Relaxed structures from a DFT study of interstitial Ge at the 90° Shockley partial in Si (Fd-3m)

They can include metastable forms and reference structures, such as a clean host or a free molecule. Learned potentials proposed many of the starting structures, and made any amorphous part.

The defect in the dipole's cell (GeSi576, charge +1), relaxed in r2SCAN:
577
Lattice="18.8433 -18.9121 -0.0004 21.0148 18.9121 -0.0003 0 0 15.3992" pbc="T T T"
Si 16.432 -13.019 0.032
Si 23.08 -12.994 0.045
Si 18.653 -12.224 0.034
Si 25.253 -12.158 0.04
Si 11.922 -9.872 0.024
Si 7.476 -6.656 0.048
Si 9.707 -5.793 0.044
Si 32.931 6.632 0.042
Si 26.25 9.061 0.003
Si 21.786 9.846 -0.002
Si 28.49 9.859 0.031
Si 15.176 12.16 0.046
Si 21.76 12.207 0.034
Si 17.339 13.022 0.033
Si 23.974 12.996 0.043
Si 21.005 -16.157 0.094
Si 16.546 -15.385 0.052
Si 9.7 -3.377 0.065
Si 31.772 -2.859 0.11
Si 5.076 -2.75 0.102
Si 37.994 -0.444 0.119
Si 35.311 2.724 0.149
Si 8.648 2.897 0.129
Si 30.64 3.419 0.088
Si 4.34 3.565 0.098
Si 30.681 5.818 0.058
Si 17.25 15.389 0.083
Si 23.88 15.355 0.082
Si 19.451 16.124 0.079
Si 2.49 0.398 0.179
Si 4.747 -0.395 0.253
Si 31.186 -0.603 0.526
Si 35.828 0.422 0.533
Si 9.098 0.619 0.527
Si 11.363 0.627 1.424
Si 28.962 -0.645 1.536
Si 15.74 -0.401 1.696
Si 26.396 -3.611 1.837
Si 13.149 -3.481 1.823
Si 19.888 -3.549 1.841
Si 28.602 -2.929 1.828
Si 15.447 -2.748 1.823
Si 22.119 -2.743 1.841
Si 22.347 -0.388 1.806
Si 18 0.388 1.765
Si 24.576 0.419 1.791
Si 18.278 2.738 1.823
Si 11.774 2.91 1.785
Si 20.511 3.546 1.839
Si 13.987 3.597 1.806
Si 14.049 5.936 1.847
Si 15.287 -9.851 1.923
Si 21.935 -9.855 1.921
Si 28.52 -9.792 1.873
Si 17.517 -9.066 1.917
Si 24.131 -9.049 1.914
Si 30.738 -6.777 1.873
Si 17.551 -6.701 1.878
Si 24.147 -6.707 1.88
Si 13.083 -5.863 1.877
Si 19.782 -5.91 1.875
Si 26.351 -5.943 1.862
Si 24.929 2.761 1.857
Si 27.219 3.516 1.879
Si 20.625 5.906 1.873
Si 27.312 5.887 1.906
Si 16.257 6.698 1.871
Si 22.857 6.698 1.885
Si 9.686 6.804 1.865
Si 16.282 9.041 1.912
Si 22.898 9.061 1.919
Si 11.904 9.818 1.873
Si 25.128 9.848 1.931
Si 18.475 9.856 1.913
Si 18.441 12.215 1.949
Si 17.677 -16.164 1.996
Si 19.879 -15.363 2.006
Si 13.077 -13.016 1.983
Si 19.774 -13.006 1.966
Si 15.309 -12.224 1.957
Si 21.973 -12.209 1.962
Si 10.81 -9.036 1.952
Si 10.827 -6.63 1.955
Si 32.916 -5.959 1.961
Si 6.323 -5.887 1.977
Si 32.853 -3.618 2.027
Si 6.254 -3.516 2.012
Si 8.475 -2.652 2.025
Si 34.99 -2.732 2.024
Si 31.923 2.673 2.003
Si 5.442 2.767 2.032
Si 34.143 3.528 2.037
Si 7.57 3.663 2.04
Si 7.507 5.995 1.971
Si 29.572 6.646 1.972
Si 29.599 9.043 1.962
Si 25.112 12.218 1.962
Si 20.646 12.994 1.964
Si 20.551 15.349 2.01
Si 22.746 16.148 2.014
Si 1.417 -0.406 2.095
Si 39.013 0.391 2.065
Si 5.823 0.422 2.195
Si 34.593 -0.394 2.302
Si 32.291 0.345 2.334
Si 8.098 -0.314 2.385
Si 12.375 -0.309 3.419
Si 28.002 0.312 3.508
Si 25.714 -0.398 3.649
Si 14.666 0.402 3.597
Si 12.028 -2.651 3.74
Si 19.055 -0.405 3.71
Si 21.297 0.408 3.732
Si 14.991 2.748 3.724
Si 17.213 3.531 3.75
Si 10.772 3.76 3.736
Si 18.631 -9.849 3.847
Si 25.222 -9.825 3.844
Si 14.164 -9.057 3.845
Si 20.846 -9.056 3.841
Si 27.419 -9.049 3.802
Si 14.194 -6.676 3.808
Si 20.876 -6.696 3.806
Si 27.421 -6.73 3.79
Si 29.641 -6.05 3.79
Si 16.447 -5.91 3.799
Si 23.09 -5.893 3.801
Si 29.642 -3.747 3.766
Si 16.545 -3.546 3.757
Si 23.188 -3.535 3.769
Si 18.803 -2.758 3.763
Si 25.407 -2.745 3.754
Si 28.371 2.659 3.767
Si 21.586 2.759 3.769
Si 23.842 3.556 3.783
Si 17.321 5.887 3.789
Si 23.957 5.918 3.813
Si 10.777 6.065 3.778
Si 12.996 6.743 3.777
Si 19.533 6.696 3.799
Si 26.208 6.692 3.831
Si 12.999 9.064 3.799
Si 19.571 9.056 3.832
Si 15.197 9.839 3.834
Si 21.787 9.845 3.846
Si 21.008 -16.155 3.937
Si 16.547 -15.36 3.918
Si 16.448 -12.999 3.887
Si 23.08 -12.994 3.892
Si 18.664 -12.21 3.885
Si 25.253 -12.159 3.889
Si 11.922 -9.85 3.881
Si 7.476 -6.651 3.899
Si 9.709 -5.792 3.893
Si 9.702 -3.377 3.914
Si 5.081 -2.749 3.948
Si 30.707 3.379 3.913
Si 4.343 3.565 3.945
Si 30.704 5.797 3.896
Si 32.935 6.666 3.9
Si 26.249 9.068 3.858
Si 28.489 9.866 3.885
Si 15.167 12.177 3.877
Si 21.763 12.204 3.88
Si 17.343 13.004 3.881
Si 23.977 12.996 3.89
Si 17.246 15.359 3.93
Si 23.886 15.355 3.928
Si 19.428 16.156 3.934
Si 31.768 -2.868 3.97
Si 37.939 -0.4 4.003
Si 2.51 0.403 4.011
Si 35.346 2.749 3.956
Si 8.647 2.897 3.979
Si 4.76 -0.393 4.092
Si 35.675 0.401 4.162
Si 31.301 -0.588 4.358
Si 9.098 0.62 4.375
Si 29.058 -0.609 5.343
Si 11.362 0.628 5.274
Si 15.734 -0.4 5.553
Si 22.404 -0.387 5.638
Si 17.991 0.39 5.627
Si 24.666 0.404 5.599
Si 11.773 2.911 5.636
Si 28.518 -9.795 5.724
Si 30.737 -6.784 5.724
Si 17.556 -6.695 5.73
Si 24.162 -6.693 5.73
Si 13.084 -5.86 5.728
Si 19.788 -5.905 5.726
Si 26.368 -5.922 5.711
Si 26.43 -3.584 5.682
Si 13.148 -3.479 5.675
Si 19.894 -3.545 5.692
Si 28.645 -2.894 5.669
Si 15.446 -2.747 5.676
Si 22.128 -2.738 5.69
Si 18.272 2.74 5.677
Si 24.96 2.752 5.693
Si 20.503 3.549 5.692
Si 27.26 3.489 5.699
Si 13.986 3.598 5.658
Si 14.047 5.939 5.7
Si 20.621 5.908 5.724
Si 27.328 5.869 5.742
Si 16.256 6.698 5.714
Si 22.852 6.702 5.738
Si 9.684 6.801 5.715
Si 16.283 9.041 5.749
Si 11.903 9.812 5.724
Si 17.701 -16.145 5.846
Si 13.083 -13.012 5.826
Si 19.786 -12.994 5.815
Si 15.314 -12.214 5.808
Si 21.984 -12.2 5.812
Si 15.291 -9.842 5.775
Si 21.945 -9.845 5.771
Si 17.522 -9.059 5.768
Si 10.81 -9.024 5.807
Si 24.141 -9.037 5.765
Si 10.826 -6.622 5.809
Si 32.919 -5.979 5.81
Si 6.321 -5.881 5.827
Si 7.505 5.993 5.821
Si 29.587 6.635 5.809
Si 29.605 9.038 5.807
Si 22.896 9.064 5.77
Si 18.479 9.848 5.76
Si 25.125 9.854 5.783
Si 18.451 12.202 5.793
Si 25.111 12.223 5.813
Si 20.65 12.994 5.806
Si 20.554 15.35 5.843
Si 19.898 -15.35 5.855
Si 32.86 -3.646 5.873
Si 6.255 -3.511 5.862
Si 34.995 -2.762 5.869
Si 8.476 -2.652 5.875
Si 1.452 -0.402 5.922
Si 39.074 0.411 5.885
Si 31.952 2.659 5.87
Si 5.44 2.767 5.881
Si 34.173 3.531 5.859
Si 7.568 3.662 5.891
Si 22.751 16.147 5.856
Si 5.823 0.422 6.043
Si 34.611 -0.422 6.056
Si 8.098 -0.313 6.234
Si 32.33 0.319 6.221
Si 12.369 -0.309 7.271
Si 28.069 0.321 7.352
Si 14.658 0.402 7.449
Si 25.768 -0.392 7.493
Si 27.428 -6.722 7.64
Si 29.648 -6.041 7.64
Si 16.45 -5.906 7.65
Si 29.658 -3.736 7.615
Si 16.55 -3.543 7.608
Si 23.205 -3.526 7.617
Si 18.81 -2.755 7.613
Si 12.025 -2.651 7.592
Si 25.428 -2.735 7.6
Si 19.081 -0.403 7.554
Si 21.338 0.405 7.569
Si 14.989 2.747 7.575
Si 28.393 2.669 7.614
Si 21.596 2.759 7.611
Si 17.209 3.537 7.602
Si 23.853 3.548 7.616
Si 10.771 3.76 7.586
Si 17.317 5.894 7.64
Si 10.775 6.065 7.63
Si 12.993 6.748 7.631
Si 16.461 -12.984 7.736
Si 23.082 -12.99 7.745
Si 18.675 -12.2 7.734
Si 25.256 -12.155 7.74
Si 11.927 -9.846 7.73
Si 18.639 -9.84 7.697
Si 25.225 -9.82 7.695
Si 14.167 -9.051 7.696
Si 20.854 -9.048 7.692
Si 27.423 -9.042 7.652
Si 14.197 -6.671 7.659
Si 20.886 -6.688 7.656
Si 7.475 -6.649 7.745
Si 23.1 -5.884 7.651
Si 9.707 -5.791 7.746
Si 30.712 5.808 7.742
Si 23.962 5.911 7.655
Si 19.532 6.694 7.65
Si 26.213 6.685 7.665
Si 32.945 6.671 7.746
Si 12.996 9.071 7.656
Si 19.572 9.051 7.682
Si 26.25 9.064 7.701
Si 15.204 9.82 7.678
Si 21.786 9.847 7.697
Si 28.487 9.869 7.725
Si 15.185 12.148 7.713
Si 21.762 12.206 7.728
Si 17.358 12.985 7.724
Si 23.976 12.997 7.741
Si 21.01 -16.152 7.79
Si 16.567 -15.343 7.767
Si 9.7 -3.376 7.767
Si 31.797 -2.892 7.822
Si 5.08 -2.748 7.798
Si 38.035 -0.397 7.806
Si 35.819 0.431 7.813
Si 35.372 2.767 7.775
Si 8.646 2.898 7.829
Si 30.728 3.394 7.758
Si 4.345 3.568 7.797
Si 17.27 15.336 7.763
Si 23.885 15.357 7.777
Si 19.446 16.15 7.768
Si 4.762 -0.392 7.942
Si 2.514 0.405 7.858
Si 31.369 -0.615 8.231
Si 9.092 0.62 8.228
Si 11.357 0.627 9.125
Si 29.123 -0.594 9.208
Si 15.737 -0.4 9.397
Si 24.704 0.403 9.449
Si 26.445 -3.572 9.532
Si 13.147 -3.48 9.526
Si 19.904 -3.541 9.541
Si 28.66 -2.869 9.513
Si 15.445 -2.747 9.525
Si 22.142 -2.734 9.539
Si 22.431 -0.385 9.487
Si 17.997 0.391 9.465
Si 18.277 2.741 9.523
Si 24.956 2.754 9.534
Si 11.771 2.909 9.486
Si 20.511 3.548 9.538
Si 27.243 3.5 9.528
Si 13.984 3.596 9.507
Si 14.048 5.935 9.548
Si 15.295 -9.837 9.625
Si 21.947 -9.841 9.623
Si 28.52 -9.788 9.576
Si 17.526 -9.055 9.618
Si 24.144 -9.031 9.616
Si 30.737 -6.756 9.586
Si 17.56 -6.692 9.58
Si 24.17 -6.686 9.581
Si 32.944 -6.016 9.643
Si 13.083 -5.861 9.58
Si 19.793 -5.901 9.576
Si 26.378 -5.911 9.562
Si 20.624 5.909 9.573
Si 27.323 5.876 9.584
Si 16.254 6.7 9.569
Si 22.857 6.698 9.583
Si 29.576 6.657 9.64
Si 9.685 6.806 9.567
Si 16.281 9.043 9.606
Si 22.897 9.061 9.617
Si 29.6 9.051 9.648
Si 11.899 9.833 9.581
Si 18.481 9.839 9.611
Si 25.127 9.848 9.63
Si 18.455 12.189 9.641
Si 17.698 -16.145 9.701
Si 19.896 -15.35 9.708
Si 13.098 -13.005 9.669
Si 19.785 -12.993 9.667
Si 15.323 -12.205 9.657
Si 21.984 -12.197 9.664
Si 10.812 -9.032 9.659
Si 10.827 -6.627 9.661
Si 6.321 -5.886 9.677
Si 32.914 -3.699 9.694
Si 6.252 -3.514 9.713
Si 35.03 -2.764 9.683
Si 8.472 -2.651 9.726
Si 34.808 -0.391 9.695
Si 39.085 0.412 9.736
Si 31.974 2.689 9.708
Si 5.441 2.769 9.733
Si 34.193 3.542 9.691
Si 7.569 3.664 9.742
Si 7.507 5.997 9.672
Si 25.11 12.219 9.662
Si 20.651 12.992 9.656
Si 20.556 15.348 9.69
Si 22.751 16.148 9.707
Si 1.459 -0.4 9.774
Si 5.817 0.422 9.899
Si 32.589 0.387 9.899
Si 8.093 -0.313 10.087
Si 12.371 -0.308 11.12
Si 28.13 0.338 11.228
Si 14.662 0.403 11.296
Si 12.025 -2.651 11.441
Si 19.075 -0.404 11.395
Si 25.807 -0.394 11.353
Si 21.328 0.405 11.403
Si 14.991 2.747 11.424
Si 28.358 2.692 11.443
Si 10.771 3.759 11.436
Si 18.635 -9.845 11.548
Si 25.232 -9.811 11.545
Si 14.162 -9.06 11.547
Si 20.851 -9.049 11.542
Si 27.43 -9.025 11.503
Si 14.194 -6.677 11.509
Si 20.886 -6.69 11.505
Si 27.442 -6.698 11.494
Si 29.654 -5.972 11.502
Si 16.447 -5.911 11.499
Si 23.102 -5.882 11.5
Si 29.663 -3.642 11.486
Si 16.548 -3.546 11.455
Si 23.214 -3.524 11.468
Si 18.807 -2.757 11.458
Si 25.442 -2.732 11.456
Si 21.598 2.758 11.46
Si 17.212 3.536 11.45
Si 23.857 3.548 11.466
Si 17.32 5.893 11.49
Si 23.962 5.911 11.505
Si 10.776 6.064 11.479
Si 12.994 6.743 11.477
Si 19.533 6.697 11.502
Si 26.214 6.681 11.517
Si 12.999 9.064 11.499
Si 19.57 9.057 11.539
Si 15.2 9.829 11.538
Si 21.787 9.844 11.546
Si 21.013 -16.152 11.64
Si 16.55 -15.352 11.621
Si 16.451 -12.995 11.589
Si 23.085 -12.987 11.595
Si 18.667 -12.206 11.587
Si 25.258 -12.148 11.591
Si 11.927 -9.865 11.584
Si 7.474 -6.654 11.598
Si 9.706 -5.792 11.596
Si 9.698 -3.376 11.616
Si 31.86 -2.965 11.63
Si 5.078 -2.749 11.65
Si 35.854 0.42 11.581
Si 35.355 2.734 11.615
Si 30.655 3.441 11.553
Si 4.346 3.57 11.647
Si 30.693 5.834 11.564
Si 32.94 6.641 11.594
Si 26.25 9.06 11.552
Si 28.488 9.862 11.579
Si 15.175 12.161 11.585
Si 21.762 12.204 11.579
Si 17.358 12.975 11.567
Si 23.975 12.996 11.592
Si 17.27 15.319 11.597
Si 23.883 15.356 11.629
Si 19.444 16.139 11.62
Si 38.049 -0.411 11.658
Si 2.502 0.403 11.721
Si 8.645 2.896 11.679
Si 4.753 -0.393 11.799
Ge 32.306 -0.68 11.996
Si 9.092 0.618 12.079
Si 11.359 0.627 12.975
Si 34.437 -0.575 13.094
Si 15.739 -0.401 13.245
Si 22.403 -0.39 13.32
Si 28.894 -0.445 13.29
Si 17.998 0.39 13.312
Si 24.665 0.402 13.279
Si 11.773 2.91 13.335
Si 28.516 -9.796 13.423
Si 30.731 -6.78 13.42
Si 17.546 -6.712 13.428
Si 24.173 -6.679 13.431
Si 13.082 -5.862 13.428
Si 19.78 -5.914 13.423
Si 26.38 -5.894 13.415
Si 19.892 -3.551 13.386
Si 13.148 -3.48 13.374
Si 26.463 -3.547 13.396
Si 28.678 -2.8 13.414
Si 15.446 -2.747 13.373
Si 22.127 -2.742 13.383
Si 18.278 2.74 13.372
Si 24.953 2.75 13.389
Si 20.511 3.547 13.387
Si 27.247 3.491 13.397
Si 13.986 3.597 13.356
Si 14.049 5.936 13.398
Si 20.625 5.907 13.423
Si 27.323 5.869 13.44
Si 16.256 6.701 13.42
Si 22.857 6.699 13.433
Si 9.683 6.8 13.414
Si 11.898 9.815 13.419
Si 17.699 -16.153 13.54
Si 19.784 -12.997 13.516
Si 15.272 -12.269 13.506
Si 21.983 -12.198 13.513
Si 15.267 -9.881 13.475
Si 21.948 -9.841 13.471
Si 17.504 -9.083 13.467
Si 10.809 -9.034 13.505
Si 24.145 -9.027 13.465
Si 10.826 -6.628 13.507
Si 32.92 -6.012 13.53
Si 6.321 -5.886 13.528
Si 35.019 -2.812 13.521
Si 31.697 2.643 13.536
Si 34.055 3.332 13.527
Si 34.054 5.783 13.524
Si 7.505 5.993 13.521
Si 29.581 6.636 13.502
Si 16.282 9.045 13.46
Si 29.601 9.037 13.504
Si 22.897 9.062 13.469
Si 25.127 9.849 13.48
Si 18.477 9.855 13.468
Si 18.443 12.212 13.506
Si 25.109 12.219 13.513
Si 20.649 12.988 13.509
Si 20.555 15.342 13.541
Si 19.897 -15.354 13.557
Si 32.876 -3.691 13.59
Si 6.251 -3.514 13.564
Si 8.472 -2.651 13.576
Si 1.435 -0.404 13.64
Si 39.048 0.404 13.603
Si 5.439 2.766 13.583
Si 7.567 3.661 13.591
Si 22.748 16.147 13.56
Si 31.066 0.348 13.746
Si 5.813 0.42 13.751
Si 8.091 -0.314 13.938
Si 33.792 0.748 14.888
Si 12.374 -0.309 14.968
Si 14.665 0.402 15.145
Si 19.073 -0.406 15.243
Si 27.809 0.358 15.189
Si 27.419 -9.046 15.35
Si 27.421 -6.726 15.339
Si 29.64 -6.047 15.338
Si 16.445 -5.913 15.347
Si 23.084 -5.897 15.349
Si 29.648 -3.741 15.329
Si 16.547 -3.548 15.304
Si 23.18 -3.542 15.316
Si 18.807 -2.759 15.307
Si 25.394 -2.751 15.309
Si 12.027 -2.651 15.29
Si 25.593 -0.397 15.26
Si 21.325 0.404 15.254
Si 14.992 2.747 15.273
Si 21.595 2.757 15.31
Si 17.214 3.534 15.3
Si 23.853 3.548 15.318
Si 10.772 3.76 15.285
Si 17.32 5.892 15.34
Si 10.777 6.065 15.327
Si 12.995 6.746 15.326
Si 12.999 9.068 15.347
Si 18.624 -9.86 15.396
Si 25.222 -9.824 15.394
Si 14.158 -9.066 15.394
Si 20.84 -9.063 15.39
Si 14.193 -6.681 15.356
Si 20.871 -6.703 15.353
Si 28.308 2.684 15.358
Si 23.962 5.911 15.355
Si 19.534 6.697 15.351
Si 26.214 6.682 15.37
Si 19.57 9.057 15.387
Si 15.202 9.828 15.393
